First-principles data

monoclinic La₄CuAl in P2₁/m, no. 11 | r²SCAN | volume 29 A^3/atom
orthorhombic ordered Ga₀.₅Al₀.₅Cl₂ in Pnna, no. 52 | HSE06 | calculated band gap 5.2 eV
tetragonal KCdClF₂ in P4/mmm, no. 123 | r²SCAN | ΔE(VB1–VB2) 0.00 eV
cubic ZrFeNiAl in F-43m, no. 216 | r²SCAN | interband imaginary permittivity ε″ at 0.5 eV 71 | interband imaginary permittivity ε″ at 0.75 eV 41 | interband imaginary permittivity ε″ at 1 eV 27 | interband imaginary permittivity ε″ at 1.25 eV 19 | interband imaginary permittivity ε″ at 1.5 eV 17 | interband imaginary permittivity ε″ at 2 eV 17